r2SCAN+rVV10 gives MoTiSe₃Te (P2₁/m) (remark: doubtful: it includes the strain energy of another functional's geometry) an E_form of -0.90 eV per atom.
revPBE predicts that Nb2Si3C5 (R3m) has a DOS within ~0.2 eV of E_F of 0.395 states/eV per atom.
PBEsol predicts that ScPb2NbO6 (Pmm2) (-1.6% uniaxial strain along [010]) (remark: doubtful) has an electron effective mass m* of 0.85 m0.
PBEsol gives BaSrZr₂O₆ (Amm2) a lowest ω_opt(Γ) (< 0 if imaginary) of -29.70 cm^-1, a one-third of the trace of the high-frequency dielectric tensor of 4.782 and a static refractive index n(0) averaged over directions of 2.187.